Computed values

Compound & Case & Method & Remark & Result \\
\hline
alpha-quartz silicon dioxide & copper-for-silicon substitution (Cu$_{\mathrm{Si}}$), most stable geometry for each charge state & DD-r2SCAN & the supercell may bias an open shell's anisotropy; a doubtful electronic state; not checked against measurements & lowest principal value of the elastic dipole (positive if it expands the crystal) (charge 0) -0.4 eV; middle principal value of the elastic dipole (positive if it expands the crystal) (charge 0) 1.7 eV; highest principal value of the elastic dipole (positive if it expands the crystal) (charge 0) 4.0 eV \\
monoclinic zirconium dioxide & silicon–vacancy complex (Si$_{\mathrm{Zr}}$–V$_{\mathrm{O}}$), most stable geometry for each charge state & r²SCAN & the supercell may bias an open shell's anisotropy; not checked against measurements & lowest principal value of the elastic dipole (positive if it expands the crystal) (charge -1, Fermi level at the valence band top) -2.3 eV; middle principal value of the elastic dipole (positive if it expands the crystal) (charge -1, Fermi level at the valence band top) 3.3 eV; highest principal value of the elastic dipole (positive if it expands the crystal) (charge -1, Fermi level at the valence band top) 8.6 eV \\